Relaxed structures from a DFT study of CH3OH adsorbed on Mo(110) precovered with 3.6 PF3 per nm²

They can include metastable forms and reference structures, such as a clean host or a free molecule. Learned potentials proposed many of the starting structures, and made any amorphous part.

A slab (CF12H4Mo64OP4), relaxed in rev-vdW-DF2 with the first 32 atoms held:
86
Lattice="10.9074 0 0 -3.6358 10.2836 0 0 0 25" pbc="T T F"
Mo 0 0 6
Mo 2.727 0 6
Mo 5.454 0 6
Mo 8.181 0 6
Mo -0.909 2.571 6
Mo 1.818 2.571 6
Mo 4.545 2.571 6
Mo 7.272 2.571 6
Mo -1.818 5.142 6
Mo 0.909 5.142 6
Mo 3.636 5.142 6
Mo 6.363 5.142 6
Mo -2.727 7.713 6
Mo 0 7.713 6
Mo 2.727 7.713 6
Mo 5.454 7.713 6
Mo 0.909 1.285 8.226
Mo 3.636 1.285 8.226
Mo 6.363 1.285 8.226
Mo 9.089 1.285 8.226
Mo 0 3.856 8.226
Mo 2.727 3.856 8.226
Mo 5.454 3.856 8.226
Mo 8.181 3.856 8.226
Mo -0.909 6.427 8.226
Mo 1.818 6.427 8.226
Mo 4.545 6.427 8.226
Mo 7.272 6.427 8.226
Mo -1.818 8.998 8.226
Mo 0.909 8.998 8.226
Mo 3.636 8.998 8.226
Mo 6.363 8.998 8.226
Mo 4.529 2.556 10.438
Mo 6.364 5.158 10.449
Mo 2.73 7.708 10.422
Mo 7.254 10.27 10.435
Mo 2.724 0.002 10.469
Mo 8.189 0.017 10.456
Mo -0.902 2.57 10.469
Mo 1.828 2.586 10.45
Mo 7.269 2.575 10.475
Mo -1.818 5.149 10.487
Mo 0.888 5.125 10.453
Mo 3.635 5.144 10.494
Mo -2.72 7.706 10.469
Mo 0.013 7.712 10.474
Mo 5.45 7.705 10.478
Mo 1.824 10.278 10.486
Mo 3.65 1.306 12.613
Mo 6.323 1.27 12.612
Mo 9.092 1.272 12.639
Mo 8.194 3.816 12.576
Mo 0.003 3.869 12.616
Mo 2.74 3.869 12.626
Mo 1.81 6.449 12.643
Mo 4.59 6.447 12.647
Mo 7.261 6.483 12.644
Mo -1.796 9.037 12.566
Mo 0.902 9.023 12.627
Mo 6.408 9.008 12.598
Mo 0.949 1.323 12.652
Mo 5.457 3.874 12.654
Mo -0.923 6.398 12.662
Mo 3.677 9.051 12.672
O 8.615 6.429 14.609
P 4.358 9.754 14.783
P 1.041 1.95 14.902
P 6.139 3.876 14.86
P 1.635 6.817 14.947
F 8.698 0.975 15.011
H 8.595 5.524 15.003
F 7.809 3.87 15.178
H -2.363 8.406 15.238
F 2.333 2.65 15.546
F -0.003 3.016 15.516
F 1.028 8.209 15.498
F 5.521 9.013 15.624
C -2.371 7.412 15.707
F 5.85 2.719 15.907
F 5.906 5.09 15.879
F 0.693 5.895 15.859
F 2.886 6.796 15.931
F 3.385 9.932 16.03
F 0.843 0.865 16.054
H 7.591 7.261 16.242
H -1.498 7.279 16.357

A slab (CF12H4Mo64OP4), relaxed in rev-vdW-DF2 with the first 32 atoms held:
86
Lattice="10.9074 0 0 -3.6358 10.2836 0 0 0 25" pbc="T T F"
Mo 0 0 6
Mo 2.727 0 6
Mo 5.454 0 6
Mo 8.181 0 6
Mo -0.909 2.571 6
Mo 1.818 2.571 6
Mo 4.545 2.571 6
Mo 7.272 2.571 6
Mo -1.818 5.142 6
Mo 0.909 5.142 6
Mo 3.636 5.142 6
Mo 6.363 5.142 6
Mo -2.727 7.713 6
Mo 0 7.713 6
Mo 2.727 7.713 6
Mo 5.454 7.713 6
Mo 0.909 1.285 8.226
Mo 3.636 1.285 8.226
Mo 6.363 1.285 8.226
Mo 9.089 1.285 8.226
Mo 0 3.856 8.226
Mo 2.727 3.856 8.226
Mo 5.454 3.856 8.226
Mo 8.181 3.856 8.226
Mo -0.909 6.427 8.226
Mo 1.818 6.427 8.226
Mo 4.545 6.427 8.226
Mo 7.272 6.427 8.226
Mo -1.818 8.998 8.226
Mo 0.909 8.998 8.226
Mo 3.636 8.998 8.226
Mo 6.363 8.998 8.226
Mo 1.803 2.552 10.433
Mo 6.358 5.122 10.442
Mo -2.723 7.729 10.448
Mo -0.011 7.698 10.441
Mo 2.714 0.011 10.495
Mo 5.458 0.017 10.45
Mo -0.878 2.576 10.452
Mo 4.541 2.572 10.476
Mo 7.286 2.565 10.48
Mo 0.916 5.142 10.475
Mo 9.082 5.145 10.476
Mo 3.647 5.157 10.452
Mo 2.718 7.719 10.475
Mo 5.456 7.71 10.472
Mo 4.535 10.263 10.46
Mo 7.257 10.281 10.478
Mo 3.64 1.295 12.601
Mo 6.331 1.302 12.614
Mo 9.119 1.257 12.64
Mo 0.027 3.863 12.585
Mo 2.75 3.907 12.646
Mo 5.499 3.865 12.618
Mo 8.202 3.879 12.612
Mo -0.905 6.433 12.597
Mo 1.807 6.423 12.62
Mo 4.544 6.443 12.598
Mo -1.832 8.997 12.591
Mo 3.662 8.972 12.61
Mo 6.366 8.986 12.632
Mo 7.288 6.439 12.663
Mo 0.893 9.013 12.655
Mo 0.924 1.323 12.754
P 8.373 1.572 14.819
P 3.535 4.207 14.794
O 1.14 1.4 14.944
P 1.51 8.746 14.889
P 7.363 6.774 14.983
F 6.769 1.424 15.136
F 5.045 3.73 15.211
H 1.696 2.145 15.262
F 3.09 8.802 15.275
F 8.534 2.957 15.603
F 3.633 5.584 15.598
F -2.205 7.302 15.691
F 1.195 7.428 15.727
F 6.398 7.84 15.704
H -3.344 9.975 15.722
H -1.544 10.039 15.842
C 1.157 0.327 15.929
F 8.821 0.65 16.038
F 2.842 3.383 16.032
F 7.084 5.592 16.001
F 1.056 9.772 16.024
H 1.064 0.768 16.93

A slab (CF12H4Mo64OP4), relaxed in rev-vdW-DF2 with the first 32 atoms held:
86
Lattice="10.9074 0 0 -3.6358 10.2836 0 0 0 25" pbc="T T F"
Mo 0 0 6
Mo 2.727 0 6
Mo 5.454 0 6
Mo 8.181 0 6
Mo -0.909 2.571 6
Mo 1.818 2.571 6
Mo 4.545 2.571 6
Mo 7.272 2.571 6
Mo -1.818 5.142 6
Mo 0.909 5.142 6
Mo 3.636 5.142 6
Mo 6.363 5.142 6
Mo -2.727 7.713 6
Mo 0 7.713 6
Mo 2.727 7.713 6
Mo 5.454 7.713 6
Mo 0.909 1.285 8.226
Mo 3.636 1.285 8.226
Mo 6.363 1.285 8.226
Mo 9.089 1.285 8.226
Mo 0 3.856 8.226
Mo 2.727 3.856 8.226
Mo 5.454 3.856 8.226
Mo 8.181 3.856 8.226
Mo -0.909 6.427 8.226
Mo 1.818 6.427 8.226
Mo 4.545 6.427 8.226
Mo 7.272 6.427 8.226
Mo -1.818 8.998 8.226
Mo 0.909 8.998 8.226
Mo 3.636 8.998 8.226
Mo 6.363 8.998 8.226
Mo -0.904 2.584 10.434
Mo 0.9 5.124 10.435
Mo 6.351 5.129 10.447
Mo -2.718 7.726 10.43
Mo 2.733 7.724 10.446
Mo -0.908 10.271 10.433
Mo 5.445 0.001 10.482
Mo 1.825 2.562 10.47
Mo 4.553 2.583 10.45
Mo 7.281 2.574 10.485
Mo 3.632 5.145 10.483
Mo 9.074 5.15 10.483
Mo -0.006 7.718 10.498
Mo 5.458 7.707 10.479
Mo -3.623 10.28 10.489
Mo 4.541 10.274 10.451
Mo 0.912 1.302 12.578
Mo 6.374 1.281 12.597
Mo -0.002 3.834 12.588
Mo 8.209 3.832 12.619
Mo 2.689 3.867 12.623
Mo 5.446 3.858 12.629
Mo -0.937 6.412 12.594
Mo 4.532 6.428 12.623
Mo 0.88 9.026 12.613
Mo 3.651 8.982 12.624
Mo 6.377 8.983 12.602
Mo 9.045 1.233 12.7
Mo 3.682 1.36 12.665
Mo 1.828 6.404 12.66
Mo 7.243 6.408 12.659
Mo -1.819 9.018 12.72
P 8.577 0.344 14.794
P 4.191 2.138 14.789
P 7.126 5.928 14.933
P 1.339 6.995 14.858
O -1.938 9.027 14.886
F 5.24 3.401 15.021
F 3.792 9.436 15.017
F 1.04 8.58 15.168
H -2.265 8.183 15.273
H 1.502 0.702 15.541
F 7.676 4.555 15.549
F 0.042 6.475 15.644
F 6.026 9.823 15.684
F 3.097 2.766 15.789
F 5.771 5.966 15.767
F 4.887 1.237 15.915
C -1.82 10.015 15.944
F 8.043 1.225 16.009
F 7.94 6.852 16.022
F 2.35 6.81 16.063
H -0.778 10.059 16.283
H -2.487 9.728 16.765

A slab (CF12H4Mo64OP4), relaxed in rev-vdW-DF2 with the first 32 atoms held:
86
Lattice="10.9074 0 0 -3.6358 10.2836 0 0 0 25" pbc="T T F"
Mo 0 0 6
Mo 2.727 0 6
Mo 5.454 0 6
Mo 8.181 0 6
Mo -0.909 2.571 6
Mo 1.818 2.571 6
Mo 4.545 2.571 6
Mo 7.272 2.571 6
Mo -1.818 5.142 6
Mo 0.909 5.142 6
Mo 3.636 5.142 6
Mo 6.363 5.142 6
Mo -2.727 7.713 6
Mo 0 7.713 6
Mo 2.727 7.713 6
Mo 5.454 7.713 6
Mo 0.909 1.285 8.226
Mo 3.636 1.285 8.226
Mo 6.363 1.285 8.226
Mo 9.089 1.285 8.226
Mo 0 3.856 8.226
Mo 2.727 3.856 8.226
Mo 5.454 3.856 8.226
Mo 8.181 3.856 8.226
Mo -0.909 6.427 8.226
Mo 1.818 6.427 8.226
Mo 4.545 6.427 8.226
Mo 7.272 6.427 8.226
Mo -1.818 8.998 8.226
Mo 0.909 8.998 8.226
Mo 3.636 8.998 8.226
Mo 6.363 8.998 8.226
Mo -0.902 2.581 10.436
Mo 3.644 5.158 10.432
Mo -2.705 7.721 10.445
Mo -0.017 7.702 10.43
Mo 5.462 0.017 10.453
Mo 10.904 0.003 10.486
Mo 1.8 2.56 10.457
Mo 4.539 2.574 10.47
Mo 7.279 2.566 10.465
Mo -1.815 5.142 10.491
Mo 0.905 5.138 10.489
Mo 6.352 5.127 10.452
Mo 2.72 7.72 10.474
Mo 5.464 7.711 10.486
Mo -0.906 10.28 10.477
Mo 4.539 10.264 10.453
Mo 1.852 6.45 12.548
Mo 0.897 1.308 12.604
Mo 3.639 1.274 12.624
Mo 6.337 1.294 12.602
Mo 5.46 3.831 12.597
Mo 8.156 3.815 12.597
Mo 4.521 6.424 12.62
Mo -1.801 8.951 12.614
Mo 3.663 9.011 12.617
Mo 6.388 9.001 12.616
Mo 9.085 1.282 12.659
Mo 2.727 3.845 12.665
Mo 0.019 3.862 12.658
Mo -0.94 6.436 12.674
Mo 7.272 6.38 12.671
Mo 0.886 9.015 12.662
O -0.307 5.239 14.612
H 0.612 5.429 14.916
P 6.47 6.341 14.851
P 1.551 8.849 14.885
P 9.081 1.129 15.003
P 2.821 3.495 14.973
F 4.862 6.561 15.139
F 3.147 8.873 15.228
H 8.88 4.53 15.527
F 2.189 2.208 15.674
F 5.753 10.03 15.733
F 4.187 3.477 15.789
F 6.563 5.048 15.786
C -1.127 5.072 15.828
F 1.245 7.556 15.793
F 7.779 1.48 15.858
F 10.092 2.006 15.876
F 2.094 4.563 15.965
F 6.946 7.372 15.967
F 1.16 9.916 15.994
H -1.378 6.066 16.218
H -0.548 4.487 16.55

A slab (CF12H4Mo64OP4), relaxed in rev-vdW-DF2 with the first 32 atoms held:
86
Lattice="10.9074 0 0 -3.6358 10.2836 0 0 0 25" pbc="T T F"
Mo 0 0 6
Mo 2.727 0 6
Mo 5.454 0 6
Mo 8.181 0 6
Mo -0.909 2.571 6
Mo 1.818 2.571 6
Mo 4.545 2.571 6
Mo 7.272 2.571 6
Mo -1.818 5.142 6
Mo 0.909 5.142 6
Mo 3.636 5.142 6
Mo 6.363 5.142 6
Mo -2.727 7.713 6
Mo 0 7.713 6
Mo 2.727 7.713 6
Mo 5.454 7.713 6
Mo 0.909 1.285 8.226
Mo 3.636 1.285 8.226
Mo 6.363 1.285 8.226
Mo 9.089 1.285 8.226
Mo 0 3.856 8.226
Mo 2.727 3.856 8.226
Mo 5.454 3.856 8.226
Mo 8.181 3.856 8.226
Mo -0.909 6.427 8.226
Mo 1.818 6.427 8.226
Mo 4.545 6.427 8.226
Mo 7.272 6.427 8.226
Mo -1.818 8.998 8.226
Mo 0.909 8.998 8.226
Mo 3.636 8.998 8.226
Mo 6.363 8.998 8.226
Mo 4.529 2.556 10.438
Mo 6.364 5.158 10.449
Mo 2.73 7.708 10.421
Mo 7.254 10.27 10.436
Mo 2.724 0.002 10.469
Mo 8.189 0.017 10.456
Mo -0.902 2.57 10.469
Mo 1.829 2.586 10.45
Mo 7.269 2.575 10.475
Mo -1.818 5.149 10.487
Mo 0.888 5.126 10.453
Mo 3.635 5.144 10.494
Mo -2.72 7.706 10.469
Mo 0.013 7.712 10.474
Mo 5.45 7.705 10.478
Mo 1.824 10.278 10.485
Mo 3.649 1.306 12.613
Mo 6.323 1.27 12.612
Mo 9.092 1.272 12.639
Mo 8.194 3.815 12.577
Mo 0.003 3.868 12.615
Mo 2.74 3.868 12.626
Mo 1.809 6.449 12.643
Mo 4.59 6.447 12.647
Mo 7.261 6.483 12.644
Mo -1.796 9.037 12.566
Mo 0.902 9.023 12.626
Mo 6.408 9.008 12.599
Mo 0.948 1.324 12.652
Mo 5.457 3.874 12.654
Mo -0.923 6.397 12.663
Mo 3.676 9.051 12.672
O 8.615 6.429 14.609
P 4.358 9.75 14.784
P 1.045 1.934 14.907
P 6.139 3.875 14.86
F 8.694 0.972 15.013
H 8.595 5.524 15.002
P 1.64 6.796 14.951
F 7.81 3.87 15.177
H -2.363 8.406 15.24
F 2.334 2.643 15.547
F -0.006 2.979 15.54
F 1.033 8.18 15.519
F 5.525 9.01 15.619
C -2.37 7.412 15.708
F 5.851 2.717 15.907
F 5.906 5.088 15.879
F 0.704 5.862 15.856
F 2.896 6.767 15.929
F 0.87 0.835 16.05
F 3.387 9.921 16.033
H 7.593 7.26 16.245
H -1.496 7.279 16.356
